Simulation summary

GaSb [F-43m], in biaxial tension in (110), equal strains in the plane, free along its normal; DFT-r2SCAN; biaxial modulus in the linear elastic regime: 117 GPa
ZnO [P63mc], wurtzite structure, in biaxial tension in (0001), equal strains in the plane, free along its normal; DFT-r2SCAN; biaxial modulus in the linear elastic regime: 227 GPa